First-principles data

optB88-vdW//rev-vdW-DF2 predicts that Al(CH3)F2 on the Al/Ru-terminated (110) surface of RuAl (remark: the same calculation in rev-vdW-DF2 missed its lab check on binding energies) has a harmonic free energy of adsorption at 10 Pa (200 °C) of -0.33 eV, a harmonic free energy of adsorption at 10 Pa (300 °C) of -0.06 eV and a harmonic free energy of adsorption at 10 Pa (400 °C) of 0.21 eV.
ωB97M-V//ωB97X-D3(BJ) gives gaseous Se(NH2)(NEt2) (name: amido(diethylamido)selenium) (remark: the ion is at best metastable) a Se 4p share of the extra electron's orbital in the relaxed anion of 44 %, a N 2p share of the extra electron's orbital in the relaxed anion of 42 %, a H 1s share of the extra electron's orbital in the relaxed anion of 5 %, a Se 4s share of the extra electron's orbital in the relaxed anion of 4 %, a share of the extra electron's orbital in the relaxed anion that lies outside the free atoms' occupied shells of 4 % and a root-mean-square radius of the extra electron's orbital in the relaxed anion of 2.1 Å.
HSE06 ΔSCF on r2SCAN+rVV10 geometries predicts that an N atom (in C2H6N; bonded to 2 C, and to Al of the surface) of reacted ZrCp(NMe2)3 (split into C9H17N2Zr (on Al and N) and C2H6N (on Al)) on bare AlN(10-10) (coverage 0.59 per nm²) (remark: its lab check passed, but had no case like this; other products may be lower) has a core-level N 1s binding energy (from the vacuum level of the adsorbate-free surface, calibrated to one measured line) of 402.32 eV and a core-level N 1s binding-energy shift (relative to the substrate's own line) of 1.20 eV.
r2SCAN-D4/SMD//B3LYP-D4 gives Si–H bond scission by HF2⁻(aq) in the SiGe model cluster Si(GeH3)F2–H (3 further explicit waters, etchant at 1 mol/L, associative path) (remark: this method missed its lab check) a Gibbs energy barrier at 25 °C (largest rise from the reactants or any minimum reached first) of 22.9 kJ/mol and a log10 of the Eyring rate per bond in s⁻¹ (25 °C, 1 mol/L of etchant) of 8.8.
harmonic transition-state theory on optB88-vdW//rev-vdW-DF2 predicts that the reaction Ti(N(CH3)2)3(Cp)* + H* → Ti(N(CH3)2)3* + CpH* on Si-terminated C49-TiSi2(021) (axes a < c < b) (remark: the same calculation in rev-vdW-DF2 missed its lab check on barriers; the path may rise further; only an estimate, as no saddle converged) has a log10 of the forward rate constant in s⁻¹ (200 °C, per site at unit coverages) of -3.6, a log10 of the forward rate constant in s⁻¹ (300 °C, per site at unit coverages) of -0.4, a log10 of the forward rate constant in s⁻¹ (400 °C, per site at unit coverages) of 1.8 and a log10 of the backward rate constant in s⁻¹ (300 °C, per site at unit coverages) of -3.5.
r2SCAN with HSE06 band edges predicts that a chromium atom occupying a magnesium lattice site in ordered Mg0.125Zn0.875Se (space group F-43m) (an ordered alloy) (remark: less sure for a partly filled d or f shell; the host's gap may be too narrow; this method missed its lab check) has a transition level above valence band (+1/0) of 0.94 eV, a transition level below conduction band (+1/0) of 1.55 eV, a transition level above valence band (0/-1) of 2.19 eV and a transition level below conduction band (0/-1) of 0.31 eV.
HSE06 on r2SCAN geometries gives an O atom (bonded to 2 In and 1 Ga; 3.06 Å from the defect) at an O vacancy with one H 3.6 Å away (charge -1; as H on metal; the missing O was bonded to 3 In; the metals nearest to the vacant site are Ga at 1.7 Å, In at 1.7 Å, In at 2.3 Å, In at 3.1 Å and In at 3.1 Å) in amorphous In-Ga-Zn oxide (In:Ga:Zn = 3:1:1) (remark: such values missed their lab check; a learned potential made the glass; it may ionize in a larger cell; metals trap two of the electrons, and in HSE06 such forms are almost never as stable as charge +1) a quadrupole coupling C_Q of ¹⁷O of 5.23 MHz.
PBEsol predicts that a 5-atom Al cluster on bare GaN(10-10) (lowest form found, unreacted with the surface) (remark: the same calculation in r2SCAN+rVV10 missed its lab check; the intact adatom is only metastable) has a binding energy per atom against isolated adatoms (positive if bound) of 0.75 eV and an energy to detach one atom as an isolated adatom of 1.01 eV.